Simulation summary

## α-GaN, scandium–fluorine complex (Sc$_{\mathrm{Ga}}$–F$_{\mathrm{i}}$), charge 0, spin 1/2, about Cs symmetry, nucleus: Ga with 4 N at 1.89 to 1.96 Å, 1.89 Å from the atom with the most spin
DD-PBE0 on HSE06 geometries results
remark: this charge is never the stable one
quadrupole coupling eQVzz/h of ⁶⁹Ga: 17.8 MHz
net spin on the atom (in its Voronoi cell): -0.002 electrons